formula	symmetry	system	functional	average DOS within approximately ±0.4 eV of the Fermi level [states/eV per atom]
Hf4Ir3Rh3	Cmmm, No. 65	1 + 1 superlattice	DFT (LDA)	0.689
PdNiIn2Bi	P3m1, No. 156	-	AM05	0.495